DFT results

* HfB2 in P6/mmm, Fe migration by the vacancy mechanism, on Hf's site, paired with a vacancy of Hf: r²SCAN Q$_{Bader}$(Fe), lowest-energy state 0.89 e, local magnetic moment on Fe in the most stable configuration 3.13 μB, ground-state relaxation volume -6.7 Å³, shortest Fe-B distance in the lowest-energy state 2.46 Å, shortest Fe-Hf distance in the lowest-energy state 3.11 Å
* AlN(10-10) fully terminated with F on the top Al atoms and H on the top N atoms, one per atom, recoil ejection of AlF from the surface, 14.74 eV center-of-mass recoil of AlF along the outward normal, with its Al atom 1.56 Å below the highest atom and 3 Al-N bonds to the substrate, cell area 0.93 nm², T = 0 K, one trajectory: r²SCAN molecular dynamics PE gain (t = 86.9 fs) 11.61 eV, PE gain (t = 116.44 fs) 10.53 eV